Simulation summary

Calculations on a Va_In (q = 0) center (12-fold site) in Y₃NiIn₅ intermetallic (space group P31m, trigonal) (supercell of 27 atoms) with PBEsol yield an electronic DOS in a window of about ±0.4 eV centered on the Fermi energy of 0.471 states/eV per atom.

Calculations on tantalum niobium titanium carbide (Ta₃Nb₂TiC₆) (space group P1, triclinic) with PBEsol (remark: doubtful: it relaxed to a cell whose proportions differ from the given one's by over 8%) yield an electronic DOS in a window of about ±0.4 eV centered on the Fermi energy of 0.327 states/eV per atom.